Computed values

[HSE06] IGZO (space group P2/m), selenium substitutional on oxygen, Ga and Zn ordered in rows, charge +1, spin 1/2, on the O site with 2 Ga and 2 Zn at a mean 2.03 Å, about Cs symmetry, nucleus: Ga with 3 O at 1.81 to 1.88 Å and 1 Se at 2.33 Å, 2.33 Å from the atom with the most spin, mean of 2 alike (remark: this charge is never the stable one; the isotropic part lacks core polarization): ⁶⁹Ga A-tensor eigenvalue of least magnitude = -39.2 MHz, intermediate-magnitude principal value of the ⁶⁹Ga hyperfine tensor = -39.9 MHz, gallium-69 hyperfine parameter along the principal axis of strongest coupling = -43.2 MHz
[HSE06] gallium nitride, boron substitutional on gallium paired with a boron substitutional on gallium, charge +1, spin 1/2, about C1 symmetry, nucleus: Ga with 4 N at 1.91 to 2.01 Å, 2.01 Å from the atom with the most spin (remark: the isotropic part lacks core polarization): ⁶⁹Ga A-tensor eigenvalue of least magnitude = -83.2 MHz, intermediate-magnitude principal value of the ⁶⁹Ga hyperfine tensor = -89.0 MHz, gallium-69 hyperfine parameter along the principal axis of strongest coupling = -94.9 MHz
[HSE06] β-gallium oxide (space group C2/m), manganese substitutional on gallium, charge 0, spin 2, on the Ga site with 6 O at a mean 2.00 Å, about C1 symmetry, nucleus: Ga with 4 O at 1.81 to 1.87 Å, 3.35 Å from the atom with the most spin (remark: the isotropic part lacks core polarization): ⁶⁹Ga A-tensor eigenvalue of least magnitude = 6.06 MHz, intermediate-magnitude principal value of the ⁶⁹Ga hyperfine tensor = 6.88 MHz, gallium-69 hyperfine parameter along the principal axis of strongest coupling = 8.17 MHz
[HSE06] gallium arsenide, gallium vacancy defect, charge -2, spin 1/2, about C3v symmetry, nucleus: Ga with 4 As at 2.44 to 2.49 Å, 5.97 Å from the atom with the most spin, mean of 3 alike (remark: sensitive to the k-mesh; the isotropic part lacks core polarization): ⁶⁹Ga A-tensor eigenvalue of least magnitude = 29.0 MHz, intermediate-magnitude principal value of the ⁶⁹Ga hyperfine tensor = 29.3 MHz, gallium-69 hyperfine parameter along the principal axis of strongest coupling = 43.2 MHz
[HSE06] gallium phosphide, gallium vacancy defect, charge -2, spin 1/2, about C3v symmetry, nucleus: Ga with 4 P at 2.33 to 2.40 Å, 5.8 Å from the atom with the most spin, mean of 3 alike (remark: the isotropic part lacks core polarization): ⁶⁹Ga A-tensor eigenvalue of least magnitude = 26.6 MHz, intermediate-magnitude principal value of the ⁶⁹Ga hyperfine tensor = 27.0 MHz, gallium-69 hyperfine parameter along the principal axis of strongest coupling = 37.6 MHz